{"formula": "clean TiN(100)", "case": "reaction MoCl5 → MoCl4* + Cl* at a full inhibitor layer of HCOOH (bound by HCOOH → CHO2* + ½ H2; 5.6 per nm²), 1.78 nm² slab cell, gas phase at 10 Pa", "xc": "transition-state theory on optB88-vdW//r2SCAN+rVV10", "remark": "not checked against measurements; a product has no bond to the surface, and might desorb; each molecule is taken to wait as the bound ion; no saddle was found; the adsorbed precursor is ionized, so this holds only at about one per cell; the product can fall back, so it assumes a further step that takes 1 s; the products lie above the transition state; with estimated vibrations", "log10(net TOF / s⁻¹) at 250 °C, without competing reactions": -19.4, "log10(net TOF / s⁻¹) at 400 °C, without competing reactions": -18.4, "log10(net TOF / s⁻¹) at 550 °C, without competing reactions": -17.7}